First-principles data

Q: What does r2SCAN+rVV10 give for orthorhombic FrAuNpTe₃ (Cmcm)?
A: The shortest Au–Te distance is 2.74 Å, the shortest Np–Te distance is 3.04 Å and the shortest Fr–Te distance is 3.88 Å.

Task: estimate the r2SCAN result for orthorhombic Sn₂O(CO₃) (P2₁2₁2₁).
Answer: shortest C–O distance 1.28 Å and shortest Sn–O distance 2.11 Å